Simulation summary

SrCaCr(PO4)2 (space group No. 2) by r²SCAN+U => V/N 13 A^3/atom